Compound & System & Method & Remark & Transition level above valence band of amorphous InGaZn4O7 (+5/+4) [eV] \\
\hline
N_O near the a-HfO$_{2}$/a-InGaZn$_{4}$O$_{7}$ interface & mixed Ga/In/Zn coordination (1/1/2), 1.9 Å inside a-InGaZn$_{4}$O$_{7}$ from interface 2 & HISS & one site in one model; a metastable level in HSE06; the glass itself may hold the carrier; a nearby site is lower; a lower state of another sort isn't counted; includes a wider rearrangement of the stack; not converged with the cell's size; the same calculation in HSE06 missed its lab check & 2.60 \\